Calculations on TlAl16Sb15O48 (R3) with optB86b-vdW yield a formation energy of -2.3 eV atom⁻¹.
Calculations on TmRuSi (Pnma) with r2SCAN meta-GGA yield a formation energy of -0.9 eV atom⁻¹.
With r2SCAN meta-GGA, we obtain for Cu₄Zn₃Ga₂ (P4/mmm) a magnetization M of 0.0 μ_B/atom.
With r2SCAN meta-GGA, we obtain for Sr₅Ti₂N₆ (C2/c) a shear modulus G of 31 GPa and a modulus of elasticity in tension of 81 GPa.
With HSE06 hybrid DFT, we obtain for FeB₂ (Pnma) a calculated minimum vertical gap between the valence and conduction bands of 1.41 eV.
Calculations on CaCu₄Zn₈ (I4/mmm) with r2SCAN+rVV10 yield a volume per atom of 14 Å3/atom.
With the study of a defect in HSE06 (with r2SCAN's lattice and size correction), we obtain for Os on Zn's site in MgZnSeS (P3m1) a donor ionisation energy EC − ED calculated with HSE06 of 1.55 eV, a HSE06 acceptor ionisation energy of the defect, measured from the top of the valence band of 2.40 eV and a depth of the deepest CTL from the closest band edge (HSE06 hybrid functional) of 1.52 eV.
With r2SCAN meta-GGA, we obtain for the (021) surface of ZrGe2 (Cmcm) (slab: large) a ΔE_Cl* (r2SCAN) of -1.50 eV.